First-principles data

[r²SCAN+D3(BJ)] C₄H₁₀N₂O₄ (P2₁2₁2₁): effective mass of electrons = 3.13 m0
[DFT-r2SCAN] Al₈As₅PSb₂ (R3m): effective mass of electrons = 0.35 m0
[DFT-HSE06] Ba₂NbO₆Tl (R-3), +1.6% uniaxial strain along [0001], other dimensions held: effective mass of electrons = 0.34 m0
[DFT (LDA)] Cd₄PbS₅ (Imm2): effective mass of electrons = 0.68 m0
[mBJ] RbAsS3 (Immm), on the lattice of CsAsS3: effective mass of electrons = 2.22 m0
[rev-vdW-DF2] Hf₄S₉SeSn (P3m1): effective mass of electrons = 0.55 m0
[rVV10] C₆H₉N₃S₂ (P2₁), +2.4% biaxial strain in the (001) plane: effective mass of electrons = 2.13 m0
[DFT-r2SCAN] LiZnFeO3 (C2) (remark: doubtful): effective mass of electrons = 3.74 m0
[r²SCAN+D3(BJ)] Bi₂Ge₃O₉ (P6₃/m), -3.6% biaxial strain in the (11-20) plane (remark: doubtful): effective mass of electrons = 0.87 m0
[HISS] α-O (C2/m), at 1.5 GPa: effective mass of electrons = 1.60 m0
[DFT-PBEsol] As₃Be₂CsMg₂ (Pmmm): effective mass of electrons = 0.34 m0
[DFT-PBEsol] NaSbTe₂ (R3m): effective mass of electrons = 0.13 m0
[DFT (LDA)] MoSeTe (Cm), -0.5% biaxial strain in the (100) plane (remark: doubtful): effective mass of electrons = 0.52 m0
[DFT-PBEsol] Ba₃PbS₄ (P4/mmm): effective mass of electrons = 0.24 m0
[r²SCAN+D3(BJ)-ATM] C₉H₉ClN₂O₂ (P-1), +2.4% biaxial strain in the (001) plane: effective mass of electrons = 2.70 m0
[DFT-PBEsol] HgMg₅S₄Se₂ (P3m1), -3% biaxial strain in the (11-20) plane: effective mass of electrons = 0.20 m0
[DFT-HSE06] Al4BAs5 (I-4m2), on the lattice of Al4BP5: effective mass of electrons = 0.33 m0
[DFT-r2SCAN] Cu₂O₂Sr (I4₁/amd) (remark: doubtful): effective mass of electrons = 0.53 m0
[DFT-HSE06] BeHgSe₄Sn (I-4): effective mass of electrons = 0.15 m0
[rVV10] C6H20Cl2N2O10 (C2/c), at 3 GPa: effective mass of electrons = 1.34 m0
[HSE06+D3(BJ)] GaGeSbSe (P3m1): effective mass of electrons = 0.10 m0
[DFT-PBEsol] CdMgTe₄Zn₂ (P3m1): effective mass of electrons = 0.10 m0
[DFT-PBEsol] disilver dimolybdate (P-1), +2% biaxial strain in the (100) plane: effective mass of electrons = 1.27 m0
[mBJ] BiO₃Sc (C2/m): effective mass of electrons = 1.48 m0
[vdW-DF-C09] PbSSeZn (P6₃mc): effective mass of electrons = 0.82 m0
[DFT-PBEsol] Al₂AsGa₃P₄ (R3m), +0.5% biaxial strain in the (0001) plane: effective mass of electrons = 0.35 m0
[optPBE-vdW] C₆H₁₆O₄P₂ (P-1): effective mass of electrons = 1.13 m0
[DFT-r2SCAN] Ba₄O₁₀Zr₃ (I4/mmm), at 4 GPa: effective mass of electrons = 0.53 m0
[DFT-PBEsol] Ba₂CrNbO₆ (Fm-3m), -1.6% uniaxial strain along [111] (remark: not the ground state): effective mass of electrons = 0.56 m0
[HSE06+D3] HScSeTe (Cmc2₁): effective mass of electrons = 0.60 m0
[DFT-HSE06] Li₄LuSc₃Te₈ (C2/m): effective mass of electrons = 0.39 m0
[DFT-r2SCAN] Hg₂MgSe₅Zn₂ (I-4m2): effective mass of electrons = 0.09 m0